Computed values

formula	symmetry	method	bulk modulus [GPa]
MnFeRhGe	F4̄3m	r2SCAN	137
Y₂Hf₃ZrRh₆	I4mm	PET-OMat-S (machine-learned potential)	135
NbFe₄Co	F4̄3m	PBEsol	222
Ga₅InN₆	Pmm2	PBEsol	176